First-principles data

At the r2SCAN-D4/SMD//B3LYP-D4 with no outer waters level, the aqueous conversion of [Fe(C2H4NO2)2(H2O)2] (octahedral, quintet, ligand bound by 2 amine N and 2 carboxyl O) to [Fe(C2H4NO2)2(H2O)] (trigonal bipyramidal, quintet, ligand bound by 2 amine N and 2 carboxyl O) (balanced by liquid water; ligand, in any protonation state: glycinate) (remark: not checked against measurements) shows a standard Gibbs energy change at 25 °C of 2.3 kJ/mol.

According to LAK on r2SCAN geometries, an O atom (bonded to 4 Zn at 1.94 to 1.99 Å) in amorphous oxide of Ga and Zn in the atomic ratio 1:2 (defect-free, quenched sample 7) (remark: such values missed their lab check; a learned potential made the glass) has a quadrupole coupling C_Q of ¹⁷O of 1.09 MHz.

According to rev-vdW-DF2, Cu(CF3C(O)CC(CF3)O)(hfac) adsorbed on Al/Cu-terminated η2-CuAl(001) (axes b < c < a) (hfac: hexafluoroacetylacetonate) (remark: some starts fell apart, so it may be short-lived) has a longest C-C bond length within the adsorbate of 1.55 Å and a longest C-F bond length within the adsorbate of 1.40 Å.

At the RPBE + transition-state theory with a kT/h prefactor level, an O vacancy near the SiO2/Si0.5Ge0.5(001) interface, Si0.5Ge0.5 coherently strained to Si (5.7 Å into the amorphous SiO2 from interface 1, total charge 0, reaction: Si-Si + HF → Si-F + H-Si) (remark: one path at one site in one model; not checked against measurements) shows a log10 of the zero-point-corrected reverse rate per second (at 125 °C) of -24.2 and a log10 of the zero-point-corrected reverse rate per second (at 400 °C) of -8.8.

At the r2SCAN+rVV10 level, the reaction SiH3Cl(g) → SiH2Cl* + H* (dissociative adsorption) at neighbouring atoms of two dimers in one row (bare Si and bare Si) on otherwise H-terminated Si(001)-(2×1) (2.36 nm² cell) (remark: this method missed its lab check on barriers; a barrierless path may exist) shows an activation barrier (from the adsorbed state) of 0.06 eV, a transition-state energy (relative to the separated reactants) of -0.27 eV, a reverse barrier of 2.25 eV and an overall barrier (largest rise from any state to a later one) of 0.06 eV.

According to r2SCAN, zirconium diffusion via vacancies in IrSi in Pnma (on Ir's site, paired with a vacancy of Ir, axes b < a < c) (remark: not checked against measurements; activation energies built on it missed their lab check) has a migration barrier (along [010]) of 2.31 eV, a upper bound on the migration barrier (in all three dimensions) of 3.24 eV and a top of the highest hop in which the guest moves (above the lowest guest-vacancy pair) of 2.31 eV.

According to rev-vdW-DF2, solid Cu2(C6H6F9O3P)4(O2CCF3)2 (C6H6F9O3P has SMILES FC(F)(F)COP(OCC(F)(F)F)OCC(F)(F)F) (molecular crystal, space group P21/c, 2 formula units per primitive cell, an ordered model of a disordered crystal) has a mean Cu-O bond length of 2.061 Å, a mean Cu-P bond length of 2.193 Å, a shortest intermolecular F-H contact of 2.38 Å, a shortest intermolecular F-F contact of 2.71 Å, a shortest intermolecular F-C contact of 3.03 Å and a shortest intermolecular Cu-F contact of 4.35 Å.

According to r2SCAN+rVV10, a short-circuited TiN(111)/Al0.86B0.14N(0001)/TiN(111) capacitor with a wurtzite film and Ti-terminated electrodes (8 cation planes thick, ordered alloy with zigzag chains of the rarer cation, rock-salt TiN strained to fit the film, single domain, planes counted from the interface that the polarization points away from) (remark: not checked against measurements; an interface reacted) has an out-of-plane polar cation-anion offset in cation plane 7 of 0.56 Å and an out-of-plane polar cation-anion offset in cation plane 8 of 0.52 Å.

At the r2SCAN level, substitutional Ti on the W site in amorphous Ni55W45 (mean over sites) (remark: a learned potential made the glass) shows a Bader charge of Ti of 1.34 e, a Bader volume of Ti of 9.8 Å³, a magnetic moment of Ti of 0 μB and a distance from Ti to its nearest atom of 2.47 Å.

According to transition-state theory on RPBE with r2SCAN+rVV10's prefactor, a single W adatom on Cu(111) with Ti in a quarter of its top layer (remark: not checked against measurements; the adatom is metastable, as it's lower once it enters or rearranges the surface; the added element's arrangement is assumed) has a rate per path of hopping in the easiest direction (25 °C) of 3.1e+08 s⁻¹, a rate per path of hopping in the easiest direction (100 °C) of 1.5e+09 s⁻¹, a rate per path of hopping in the easiest direction (250 °C) of 9.5e+09 s⁻¹ and a rate per path of hopping in the easiest direction (400 °C) of 2.6e+10 s⁻¹.

At the LAK on r2SCAN geometries level, an O atom (bonded to 3 In and 1 Zn; 3.58 Å from the defect) at an O vacancy holding two H (charge 0; as two H on metals; the missing O was bonded to 1 In and 3 Zn; nearest metals In at 2.0 Å, Zn at 2.1 Å, Zn at 2.1 Å, Zn at 2.3 Å and In at 3.3 Å) in amorphous oxide of In and Zn in the atomic ratio 1:3 (remark: such values missed their lab check; a learned potential made the glass) shows a quadrupole coupling C_Q of ¹⁷O of 3.70 MHz.

At the RPBE//r2SCAN+rVV10 level, the ligand transfer F* + SiHCl(CH3)2 → Cl* + SiHF(CH3)2, which hands Cl to a top Zr atom (originally bonded to 6 F) on ZrF4 in amorphous form (1.39 nm² cell) (remark: not checked against measurements; one site of one small amorphous model) shows an adsorption energy before reaction (negative if bound) of 0.43 eV, a reaction energy (from the separated reactants to the separated products) of 0.01 eV, a reaction energy (from the separated reactants to the adsorbed products, before desorption) of 0.27 eV and a desorption energy of the gaseous product of -0.26 eV.

At the LAK on r2SCAN geometries level, Al:CdS in the wurtzite (P6₃mc) structure at [Al] = 2.8×10²⁰ cm⁻³, i.e. 1.39% of the Cd sites (periodic array of neutral dopants, at the undoped r2SCAN+rVV10 lattice, no spin-orbit coupling) (remark: the same calculation in HSE06 missed its lab check) shows a Fermi level above the valence band edge of 2.619 eV, a rise of the absorption edge of 0.707 eV, an optical effective mass of the electrons of 0.318 m_e and a unscreened plasma energy of 1.10 eV.

At the r2SCAN+rVV10 level, the reaction Si-Si + H2 → Si-H + H-Si of one molecule with one Si-Si bond in amorphous SiO_x network with stoichiometry x = 1.5 (represented by Si44O66) (at one 2.34 Å bond picked as typical, with the attacked Si bonded to 2 O and 2 Si, and the leaving Si to 4 Si at angles of 96°, 97° and 104° to the bond) (remark: the glass is a bond-switching model) shows a computed gap of the cell at Γ (before the molecule comes) of 3.39 eV, a computed gap of the cell at Γ (with the molecule beside it, before it reacts) of 3.41 eV, a computed gap of the cell at Γ (at the transition state) of 2.81 eV and a computed gap of the cell at Γ (in the product) of 3.41 eV.

According to PBE0-D3(BJ)//ωB97X-D3(BJ), the product complex of the gas-phase reaction Hf(CH3O)(MeCp)2(CH3) + SiH(NH2)3 → HfH(MeCp)2(CH3) + Si(NH2)3(OCH3) (singlet; second reactant: a molecular model of a hydride on nitride; surface modeled: silicon nitride) (remark: not checked against measurements) has an enthalpy at 298 K relative to the separated reactants of -3.4 kJ/mol.

At the r2SCAN level, Nb at the Σ3 (112)[1-10] symmetric tilt grain boundary in fcc Ir (substituting on the most open Ir site, one solute atom per 0.72 nm²) (remark: this method missed its lab check) shows a segregation energy from a substitutional site in bulk Ir (negative if bound) of 0.15 eV.

At the r2SCAN with half a core hole level, an O atom (of a hydroxyl; neighbours In at 2.22 Å (which has 6 O), In at 2.26 Å (6 O), Zn at 2.29 Å (5 O); H at 0.973 Å; 0.97 Å from the defect) at interstitial H (charge +1; as a hydroxyl; nearest metals Zn at 2.3 Å, Zn at 2.5 Å, In at 2.7 Å, In at 2.7 Å and In at 2.7 Å) in amorphous oxide of In and Zn in the atomic ratio 1:2 (1 eV broadening, energy scale calibrated to ZnO's measured peak) (remark: such values missed their lab check; a learned potential made the glass) shows an onset of the O K-edge absorption (where the cross-section reaches 0.25 Mb) of 533.27 eV, a centroid of the O K-edge absorption (over 528 to 548 eV) of 539.82 eV, a peak energy of the O K-edge absorption (1st of 4 peaks) of 535.4 eV, a peak energy of the O K-edge absorption (2nd of 4 peaks) of 539.5 eV, a peak energy of the O K-edge absorption (3rd of 4 peaks) of 541.2 eV and a peak energy of the O K-edge absorption (4th of 4 peaks) of 543.8 eV.

At the rev-vdW-DF2 level, CH3N adsorbed on Al/Cu-terminated θ-CuAl2(101) shows a shortest bond from adsorbate N to surface Al of 1.87 Å, a shortest bond from adsorbate N to surface Cu of 2.07 Å, a C-H bond length within the adsorbate of 1.10 Å and a C-N bond length within the adsorbate of 1.48 Å.

At the DD-PBE0 on HSE06 geometries level, titanium at the hafnium position paired with yttrium at the zirconium position (Ti_Hf–Y_Zr) in ordered Hf0.5Zr0.5O2 in Pc (polar orthorhombic phase, Hf and Zr in alternate (001) planes, charge 0, spin 1/2, about C1 symmetry, nucleus: Zr with 7 O at 1.98 to 2.29 Å, 3.15 Å from the atom with the most spin) (remark: hardly checked against measurements for such a metal; a lower, rearranged state exists; the isotropic part is numerically unsure by about 3 MHz; the isotropic part lacks core polarization) shows an isotropic ⁹¹Zr hyperfine coupling a of 3.48 MHz.

According to HSE06 on r2SCAN geometries, an O atom (neighbours Zn at 1.92 Å (which has 4 O), Zn at 2.00 Å (4 O), Zn at 2.16 Å (4 O), In at 2.16 Å (5 O); 2.33 Å from the defect) at an O vacancy holding one H (charge +1; as H on metal; the missing O was bonded to 3 In and 1 Zn; nearest metals In at 2.0 Å, Zn at 2.3 Å, In at 2.4 Å, In at 2.5 Å and Zn at 2.8 Å) in a-InGaZnO (In:Ga:Zn = 2:1:3) (remark: such values missed their lab check; a learned potential made the glass) has a quadrupole coupling C_Q of ¹⁷O of 1.80 MHz and a field-gradient asymmetry η of 0.62.

At the RPBE level, RuSi in Pm-3m (in shear on (123) along [-1-11], other stresses relaxed) (remark: the same calculation in r2SCAN missed its lab check; in r2SCAN an instability sets in before the peak) shows an ideal shear strength (first peak of the true stress) of 16.5 GPa.

At the r2SCAN level, substitutional sulfur paired with a carbon interstitial (S_C–C_i) in cubic diamond (C) (in its lowest form at each charge) shows a relaxation volume (charge +2, Fermi level at the valence band top) of 17.1 Å³, a relaxation volume (charge +2, Fermi level at the conduction band bottom) of 18.7 Å³, a slope of the formation energy with tensile biaxial strain in the (001) plane (charge +2, Fermi level at the valence band top, minimum over orientations) of -1101 meV/%, a slope of the formation energy with tensile biaxial strain in the (001) plane (charge +2, Fermi level at the valence band top, maximum over orientations) of -614 meV/%, a slope of the formation energy with tensile strain under uniaxial stress along [110] (charge +2, Fermi level at the valence band top, minimum over orientations) of -597 meV/% and a slope of the formation energy with tensile strain under uniaxial stress along [110] (charge +2, Fermi level at the valence band top, maximum over orientations) of -280 meV/%.

According to transition-state theory on HSE06-D3(BJ)//r2SCAN+rVV10, the reaction Zn(CH3)2(g) → ZnCH3* + CH3* (dissociative adsorption; ZnCH3 goes to the P atom and CH3 to the In atom) at two bonded surface atoms (bare In and bare P) on clean InP(111)A-2×2 (1.80 nm² cell) (remark: r2SCAN+rVV10 missed its lab check on barriers) has a log10 of the rate of crossing the barrier in s⁻¹ (from the gas at 1 Torr, per free site, 700 °C) of 4.2, a log10 of the rate constant of crossing the barrier in s⁻¹ (from the adsorbed state, 400 °C) of 11.7, a log10 of the rate constant of crossing the barrier in s⁻¹ (from the adsorbed state, 550 °C) of 11.8 and a log10 of the rate constant of crossing the barrier in s⁻¹ (from the adsorbed state, 700 °C) of 11.8.

According to ωB97M-V/SMD//B3LYP-D4, the transition state in the aqueous oxidation of the Ge-H bond of GeH2(GeH3)-H (a cluster model of germanium) by H2O2 with HF (3 further explicit waters, etchant at 1 mol/L, its parts already together, one-step oxidation; at this point: Ge-O forms, H-O forms, Ge-H breaks, O-O breaks and H transfer) (remark: probably too high, as this functional overestimates saddles with a long O-O bond) has a Ge-H Wiberg bond order (bond to the leaving group) of 0.65, an intrinsic atomic orbital charge on the central Ge of 0.34 e, an intrinsic atomic orbital charge on the leaving H of 0.01 e and a Ge-O Wiberg bond order (forming bond) of 0.12.